Calculated properties

formula	symmetry	system	method	result
ordered Ga₀.₂₅Al₁.₇₅O₃(123̄2)	R3̄, No. 148	-	DFT-r2SCAN	surface energy 1.90 J/m2
monticellite (CaMgSiO4)	Pnma	-	strained cells' levels (r²SCAN, without spin-orbit coupling)	electrons' deformation potential 3.6 eV
HfZrTi₂Sb₂	I4mm, No. 107	-	r²SCAN, from the optical spectrum	plasma energy of the free electrons 2.17 eV
Cu₂CdSiTe₂Se₂	Fmm2, No. 42	-	an optimally tuned hybrid (PBE-based)	tuned share of exact exchange at short range 31.6 %; spread of the Wannier function that it's tuned on 3.08 Å²
HfTiZnN	Cmcm, No. 63	-	DFT-r2SCAN	width of the hyperbolic range of photon energy 0.00 eV; chroma C* 7; lightness L* 79; redness a* -4; yellowness b* 6; least plasma energy over polarisations 2.78 eV
Cu2S3	Fdd2	(100) surface	r²SCAN+rVV10	work function 5.40 eV
LiMg₃Ga₃	C2/m, No. 12	-	DFT-r2SCAN	net moment 0.00 μB/atom
CsNa₂P(101)	Pmmn, No. 59	-	DFT-r2SCAN	surface energy 0.28 J/m2
La₅Pt₂O₁₂(112̄)	C2/m, No. 12	-	DFT-r2SCAN	work function 4.92 eV
Sc4S3	Cmmm	-	DFT-r2SCAN	London penetration depth without defects in r2SCAN, with any correction for spin-orbit coupling 79 nm; coherence length without defects in r2SCAN, with any correction for spin-orbit coupling 2585 nm; product of λ and the phonons' mean square energy in r2SCAN, with any correction for spin-orbit coupling 220 meV²; logarithmic mean energy of the phonons that couple in r2SCAN, with any correction for spin-orbit coupling 20.9 meV; thermodynamic critical field at 0 K 1 mT
WSeS	P3̄m1, No. 164	-	r²SCAN+rVV10	bulk modulus 56 GPa
Y4Sb3S	R-3m	-	r²SCAN+rVV10	spin polarisation of the current, negative for the minority spin 0.00 %; root-mean-square Fermi velocity 6.50 10⁵ m/s; lowest plasma frequency of any direction 2.03 eV; resistivity times mean free path 35.8 10⁻¹⁶ Ω m²; resistivity times mean free path, along the best axis 28.4 10⁻¹⁶ Ω m²; resistivity times mean free path, along the worst axis 75.2 10⁻¹⁶ Ω m²
Fe₇Co	Im3̄m, No. 229	-	r²SCAN+DMFT at 600 K with a fixed double counting, paramagnetic, from the conductivity under 0.5 eV	plasma energy of the conductivity under 0.5 eV by DMFT 5.50 eV
SrO3	P-421m	-	rev-vdW-DF2	density 4.52 g/cm³; energy above competing phases 93 meV/atom
chalcopyrite BeSiAs2	I-42d	temperature: 300, mass of: Be, mass: 43.5	Boltzmann equation in r²SCAN+rVV10, with Be's mass set to 43.5	share of the lattice thermal conductivity that is tunnelling between modes at 300 K by the Boltzmann equation in r2SCAN, with one element's mass changed 0.61 %; share of the heat-carrying phonons' scattering that is by four-phonon collisions at 300 K by the Boltzmann equation in r2SCAN, with one element's mass changed 7.4 %; free path beyond which half of the heat is carried at 300 K by the Boltzmann equation in r2SCAN, with one element's mass changed 244.4 nm; lattice thermal conductivity along a at 300 K by the Boltzmann equation in r2SCAN, with one element's mass changed 65.53 W/(m K); lattice thermal conductivity along b at 300 K by the Boltzmann equation in r2SCAN, with one element's mass changed 65.53 W/(m K); lattice thermal conductivity along c at 300 K by the Boltzmann equation in r2SCAN, with one element's mass changed 59.74 W/(m K)
ScZr₄N₄	I4/m, No. 87	-	DFT-r2SCAN	shear modulus 129 GPa; Young's modulus 320 GPa